First-principles data

Mn4AlGe (Pmc21, No. 26), Ga_Al center, 1 out of 4 by r²SCAN (remark: doubtful: the cells may differ in a second way, such as a distortion that only some of them made, so their differences needn't come from the stated change) => lattice constant a 4.196 Å, lattice constant b 8.013 Å, lattice constant c 5.080 Å, change in volume per atom 2.193 %
gahnite (zinc aluminate), Cr_Al center, 1 out of 8 by HSE06 => lattice constant a 8.112 Å, mean distance from the doped site to its 6 nearest neighbours 1.978 Å, change in volume per atom 1.156 %
Fe3Ni (Pm-3n) by r²SCAN => lattice constant a 4.535 Å
hexagonal Gd2O3 (P-3m1), Er substituting for Gd, 1 in 12 by PBEsol => lattice constant a 3.696 Å, lattice constant c 5.825 Å, mean distance from the doped site to its 7 nearest neighbours 2.361 Å, change in volume per atom -0.520 %
InAl3BAs5 (R3m, No. 160) by r²SCAN => lattice constant a 3.962 Å, lattice constant c 48.99 Å
ordered Ga0.125Al0.875P (P3m1, No. 156) by r²SCAN => lattice constant a 3.864 Å, lattice constant c 25.41 Å
NbMo2Si6 (C222, No. 21), Hf_Mo center, 1 out of 8 by r²SCAN => lattice constant a 4.716 Å, lattice constant b 8.118 Å, lattice constant c 6.541 Å, mean distance from the doped site to its 10 nearest neighbours 2.698 Å, change in volume per atom 1.578 %
chalcopyrite CdSnAs2 (I-42d), Se substituting for Cd, 1 in 8 by r²SCAN (remark: doubtful: the k-mesh, or the interpolation on it, may be too coarse) => lattice constant a 6.213 Å, lattice constant c 11.84 Å
La2RhIn8 (P4/mmm), Ag substituting for In (site 2 of 3), 6.25% Ag by PBEsol => lattice constant a 4.666 Å, lattice constant c 12.20 Å, mean distance from the doped site to its 12 nearest neighbours 3.252 Å, change in volume per atom -1.055 %
ordered Sn0.5Si3Ge1.5C2 (P1, No. 1), B_Si center (site 1 of 6), 1 out of 18 by r²SCAN => lattice constant a 3.450 Å, lattice constant b 3.450 Å, lattice constant c 20.59 Å, mean distance from the doped site to its 3 nearest neighbours 1.947 Å, change in volume per atom -1.772 %
Sr2MoO5 (C2/m, No. 12) by HSE06 => lattice constant a 12.58 Å, lattice constant b 6.348 Å, lattice constant c 7.132 Å
HfPtPd2 (P4/mmm, No. 123) by r²SCAN => lattice constant a 3.964 Å, lattice constant c 4.033 Å, density 15.37 g/cm³, mean distance to the nearest neighbour 2.803 Å, mean distance from Hf to its 12 nearest neighbours 2.819 Å